Calculated properties

Formula; Case; Method; Remark; Result
clean Si(001)-(2×1) surface; band of the bend of SnH bonded to three Si (2 modes per cell) at the reacting site after the step GeH4(g) → GeH3* + H* (at the two atoms of one dimer (bare Si and bare Sn)), lateral cell size 2.4 nm²; DFT-PBEsol; "not checked against measurements; the product may have lower forms; rough, from few k-points"; integrated IR absorption intensity per cell, summed over both in-plane polarisations 820 km/mol
amorphous SiO2 with 4.1 OH per nm²; "band of the antisymmetric Si-O stretch of OH bonded to Si (mixed with the bend of OH bonded to Si; one mode per cell) at the reacting site before the step O-H* + SiMe3Cl → O-SiMe3* + HCl, 1.5 nm² cell"; r2SCAN+rVV10; "not checked against measurements; one small patch, and a learned potential made the glass"; infrared band strength per cell for out-of-plane polarisation 39 km/mol